First-principles data

At the DFT-PBEsol level, Ti2Ag5 (I4/mmm) (remark: without LO-TO splitting) shows a highest optical phonon frequency at Γ of 301 1/cm.
At the DFT-PBEsol level, PbCd3SeTe3 (Pmm2) (+1% biaxial strain in the (001) plane, other dimensions held) shows a computed minimum direct band gap of 1.455 eV.
According to HSE06+D3, C2Cl4N3P (No. 63) ((001) biaxial strain, ε = +1%) has a lattice parameter along the a axis of 7.357 Å, a unit-cell edge length b of 13.00 Å, a cell length c of 8.751 Å, a crystallographic density Dx of 1.895 g cm⁻³, a mean nearest-neighbor separation of 1.553 Å and a minimum first-shell distance around P of 1.607 Å.
According to DFT-HSE06, Rb2PdH6 (No. 225) ((001) biaxial strain, ε = +0.5%) (remark: doubtful) has a reciprocal of the direction-averaged inverse hole effective mass of 4.142 m_0.
According to DFT-PBEsol, TaCo (No. 166) has a ΔHf of 0.21 eV/atom.
According to DFT-PBEsol, ordered Sc0.6Al0.2Ga0.2N (No. 44) has a reciprocal of the direction-averaged inverse hole effective mass of 0.423 m_0, a polycrystalline shear modulus in the Voigt-Reuss-Hill approximation of 141.0 GPa, a Young's modulus (Voigt–Reuss–Hill average) of 347.6 GPa, a ν (Hill average) of 0.232 and a longitudinal sound speed in the polycrystalline material of 9.158 km/s.
According to DFT (LDA), MnCo2In3 (P4/mmm) has a cell volume per atom of 14.5 Å3/atom.
At the DFT-HSE06 level, MnPd4Cu3Ni (Fmm2) shows a magnetic moment of 0.63 μB/atom.
According to DFT-PBEsol, CrPt4Cu3 (No. 139) has a cell volume per atom of 13.4 Å3/atom.
At the DFT-PBEsol level, Sc2AsSb (R-3m) (P2/m order with 50% unlike pairs) shows a cell volume per atom of 22.1 Å3/atom.
At the DFT-HSE06 level, Nb2N (P42/mnm) (remark: doubtful: it includes the strain energy of another functional's geometry) shows a ΔHf of -0.93 eV/atom. Experiment gives Nb2N (hexagonal, P63/mmc) a formation enthalpy of -61.1 kcal/mol.
At the PET-OMat-S (machine-learned potential) level, Rh7Au (No. 225) shows a polycrystalline shear modulus in the Voigt-Reuss-Hill approximation of 110.3 GPa, a Young's modulus (Voigt–Reuss–Hill average) of 282.6 GPa, a stiffness matrix element C11 of 322.2 GPa, a stiffness matrix element C12 of 162.6 GPa, a stiffness matrix element C44 of 136.9 GPa and a ν (Hill average) of 0.282.